Computed values

substitutional nitrogen impurity (N_O) in amorphous InGaZnO4, at an O site originally bonded to Ga at 1.89 Å, Zn at 1.95 Å, In at 2.12 Å
functional: HSE06 (relaxed in HSE06)
remark: a learned potential made the glass; not checked against measurements, and a related check on crystals missed; the RPA puts such levels lower in energy; one site in one model; includes a lasting rearrangement of the glass
(+/-) transition level below the conduction band: 0.95 eV